DFT results

r²SCAN-D4//ωB97X-D3(BJ) predicts that the gas-phase dissociative electron attachment e⁻ + Si(tBu)F2 → SiF2⁻ + tBu (remark: not checked against measurements) has a thermochemical threshold energy at 0 K of 0.97 eV. LAK on r²SCAN geometries predicts that a Ga atom (bonded to 4 O at 1.82 to 1.87 Å) (the lower in coupling of 2 such) in amorphous InGaZnO4 (defect-free, quenched sample 7) (remark: such values missed their lab check; a learned potential made the glass) has a quadrupole coupling C_Q of ⁷¹Ga of 7.1 MHz.